{"compound": "amorphous In-Ga-Zn oxide (In:Ga:Zn = 3:1:1)", "system": "O atom (neighbours Ga at 1.92 Å (which has 5 O), In at 2.08 Å (4 O), Zn at 2.09 Å (5 O), In at 2.22 Å (6 O)), defect-free, quenched sample 8", "method": "HSE06 ΔSCF on r2SCAN geometries", "remark": "not checked against measurements; a learned potential made the glass", "core-electron binding energy shift ΔCEBE of O 1s from the O mean in the defect-free film [eV]": 0.64}
{"compound": "amorphous indium-zinc oxide (1:3 In:Zn)", "system": "O atom (neighbours Zn at 1.89 Å (which has 4 O), In at 2.06 Å (4 O), In at 2.30 Å (6 O), Zn at 2.43 Å (5 O)), defect-free quenched configuration #7", "method": "r2SCAN ΔSCF", "remark": "not checked against measurements; a learned potential made the glass", "core-electron binding energy shift ΔCEBE of O 1s from the O mean in the defect-free film [eV]": -0.11}